Simulation summary

Formula	Space group	Theory	Result	experiment
Ga2Mg3La	C2/m, monoclinic	r2SCAN	mass per unit volume 4.24 g/cm^3; energy above the lowest-energy combination of other phases 25 meV/atom; crystal binding energy relative to isolated atoms 2.87 eV/atom; density of states at the Fermi level 0.33 per eV per atom	-
Al2BeSiN4	I-42m, tetragonal	r²SCAN+rVV10	mass per unit volume 3.26 g/cm^3; energy above the lowest-energy combination of other phases 50 meV/atom; crystal binding energy relative to isolated atoms 5.94 eV/atom	-
Sc4Bi3Te	Cmmm	r²SCAN+rVV10	mass per unit volume 7.36 g/cm^3; energy above the lowest-energy combination of other phases 13 meV/atom; crystal binding energy relative to isolated atoms 4.36 eV/atom; density of states at the Fermi level 0.31 per eV per atom	-
CoAsS	P213, cubic	r2SCAN	mass per unit volume 6.41 g/cm^3; energy above the lowest-energy combination of other phases 12 meV/atom; crystal binding energy relative to isolated atoms 3.97 eV/atom	density = 6330 kg/m³ (cobaltite)
LiSmSn	P63mc	r2SCAN	mass per unit volume 6.27 g/cm^3; energy above the lowest-energy combination of other phases -72 meV/atom; density of states at the Fermi level 0.17 per eV per atom	-
Hf6PtC4	Cmcm	HSE06	mass per unit volume 13.58 g/cm^3; energy above the lowest-energy combination of other phases 6 meV/atom	-
Cu3Ni	Pm-3m, cubic	r2SCAN	mass per unit volume 9.30 g/cm^3; energy above the lowest-energy combination of other phases 32 meV/atom; crystal binding energy relative to isolated atoms 4.05 eV/atom; density of states at the Fermi level 0.47 per eV per atom	-
Hf3Se2	I4/mmm, tetragonal	vdW-DF-cx	mass per unit volume 11.25 g/cm^3; energy above the lowest-energy combination of other phases 45 meV/atom; density of states at the Fermi level 0.34 per eV per atom	-
Ga3RhSc	Pnma, orthorhombic	r2SCAN	mass per unit volume 6.89 g/cm^3; energy above the lowest-energy combination of other phases 91 meV/atom; crystal binding energy relative to isolated atoms 4.24 eV/atom; density of states at the Fermi level 0.33 per eV per atom	-
IrNi7	Fm-3m, cubic	PBEsol	mass per unit volume 11.44 g/cm^3; energy above the lowest-energy combination of other phases 30 meV/atom; density of states at the Fermi level 1.86 per eV per atom	-
SnSe2	I-42d	r2SCAN	mass per unit volume 4.71 g/cm^3; energy above the lowest-energy combination of other phases 40 meV/atom; crystal binding energy relative to isolated atoms 3.16 eV/atom	SnSe2 (P-3m1): cohesive energy = 3.03 eV per atom (heats of formation); SnSe2 (trigonal, P-3m1): density = 6.01 g/cm³
BaSbF5	Pbcm, orthorhombic	r²SCAN+rVV10	mass per unit volume 4.96 g/cm^3; energy above the lowest-energy combination of other phases -67 meV/atom; crystal binding energy relative to isolated atoms 4.66 eV/atom	-
ordered HgSe0.5S0.5	I-42d, tetragonal	r²SCAN+rVV10	mass per unit volume 7.80 g/cm^3; energy above the lowest-energy combination of other phases 36 meV/atom; crystal binding energy relative to isolated atoms 2.01 eV/atom; density of states at the Fermi level 0.01 per eV per atom	-
SnZrTe4	Cmc21, orthorhombic	r2SCAN	mass per unit volume 5.92 g/cm^3; energy above the lowest-energy combination of other phases -7 meV/atom; crystal binding energy relative to isolated atoms 3.65 eV/atom	-
Ni5Ru2	C2/c	r2SCAN	mass per unit volume 10.26 g/cm^3; energy above the lowest-energy combination of other phases 127 meV/atom; crystal binding energy relative to isolated atoms 5.00 eV/atom; density of states at the Fermi level 1.52 per eV per atom	-
Gd3CuO6	Amm2	r²SCAN+U	mass per unit volume 7.27 g/cm^3; energy above the lowest-energy combination of other phases 64 meV/atom	-